Task: estimate the r2SCAN meta-GGA result for Sr2Rh4PdSb3 (P-4m2, tetragonal).
Answer: resistivity–mean free path product along the worst axis 27.4 ×10⁻¹⁶ Ω m²

Task: estimate the r2SCAN+rVV10 result for Sr3ZnBi (C2/m, monoclinic).
Answer: resistivity–mean free path product along the worst axis 625 ×10⁻¹⁶ Ω m²

Q: What does r2SCAN meta-GGA give for HfZn16 (Cmcm, orthorhombic)?
A: The resistivity–mean free path product along the worst axis is 29.5 ×10⁻¹⁶ Ω m².

Q: What does r2SCAN meta-GGA give for MnRu5Al6 (Cmmm, orthorhombic)?
A: The resistivity–mean free path product along the worst axis is 19.6 ×10⁻¹⁶ Ω m².

Task: estimate the r2SCAN+rVV10 result for La2Pd2Te (P4/mbm).
Answer: resistivity–mean free path product along the worst axis 35.7 ×10⁻¹⁶ Ω m²

Q: What does r2SCAN+rVV10 give for mitrofanovite Pt3Te4 (R-3m)?
A: The resistivity–mean free path product along the worst axis is 40.7 ×10⁻¹⁶ Ω m².

Task: estimate the r2SCAN meta-GGA result for ZrCu7Al5 (Imm2, orthorhombic).
Answer: resistivity–mean free path product along the worst axis 22.2 ×10⁻¹⁶ Ω m²

Q: What does r2SCAN meta-GGA give for TaPt12Sn3 (P4/mmm, tetragonal)?
A: The resistivity–mean free path product along the worst axis is 77.2 ×10⁻¹⁶ Ω m².

Q: What does r2SCAN meta-GGA give for orthorhombic LaCu6?
A: The resistivity–mean free path product along the worst axis is 21.2 ×10⁻¹⁶ Ω m².

Q: What does r2SCAN meta-GGA give for La2Pd4ZnSn3 (P-4m2, tetragonal)?
A: The resistivity–mean free path product along the worst axis is 25.6 ×10⁻¹⁶ Ω m².

Task: estimate the r2SCAN meta-GGA result for Y4Ru3Pd (P4/mmm, tetragonal).
Answer: resistivity–mean free path product along the worst axis 13.9 ×10⁻¹⁶ Ω m²

Task: estimate the r2SCAN meta-GGA result for ScPd8Sb2 (C2/m, monoclinic).
Answer: resistivity–mean free path product along the worst axis 31.1 ×10⁻¹⁶ Ω m²

Q: What does r2SCAN meta-GGA give for Mg3Rh2Cu (Cmmm, orthorhombic)?
A: The resistivity–mean free path product along the worst axis is 25.6 ×10⁻¹⁶ Ω m².

Task: estimate the r2SCAN meta-GGA result for LaB2C (R-3m).
Answer: resistivity–mean free path product along the worst axis 31.7 ×10⁻¹⁶ Ω m²

Q: What does r2SCAN meta-GGA give for FeRh5Al4 (P4/mmm)?
A: The resistivity–mean free path product along the worst axis is 33.4 ×10⁻¹⁶ Ω m² and the transport spin polarization is 42 %.

Task: estimate the r2SCAN meta-GGA result for Pt2Cu2Au (Cmmm, orthorhombic).
Answer: resistivity–mean free path product along the worst axis 12.4 ×10⁻¹⁶ Ω m²

Q: What does r2SCAN meta-GGA give for Rh5Al6 (Immm)?
A: The resistivity–mean free path product along the worst axis is 30.3 ×10⁻¹⁶ Ω m².

Task: estimate the r2SCAN meta-GGA result for V5Cr6Mn (Cmmm, orthorhombic).
Answer: resistivity–mean free path product along the worst axis 14.5 ×10⁻¹⁶ Ω m² and transport spin polarization -3 %

Q: What does r2SCAN meta-GGA give for Fe3Pd6Pt (P21/m)?
A: The resistivity–mean free path product along the worst axis is 21.2 ×10⁻¹⁶ Ω m² and the transport spin polarization is 80 %.

Q: What does r2SCAN+rVV10 give for Ba3SiF (C2/m, monoclinic)?
A: The resistivity–mean free path product along the worst axis is 149 ×10⁻¹⁶ Ω m² and the transport spin polarization is 33 %.

Q: What does r2SCAN meta-GGA give for Pt2Cu (Pnma, orthorhombic)?
A: The resistivity–mean free path product along the worst axis is 16.1 ×10⁻¹⁶ Ω m².

Task: estimate the r2SCAN meta-GGA result for Sr2Pd3Ge (R-3m, rhombohedral).
Answer: resistivity–mean free path product along the worst axis 23.1 ×10⁻¹⁶ Ω m²

Task: estimate the r2SCAN meta-GGA result for ZnSc4Se3 (Cmmm).
Answer: resistivity–mean free path product along the worst axis 33.8 ×10⁻¹⁶ Ω m²

Task: estimate the r2SCAN meta-GGA result for Rh3IrGe4 (Pm).
Answer: resistivity–mean free path product along the worst axis 31.0 ×10⁻¹⁶ Ω m²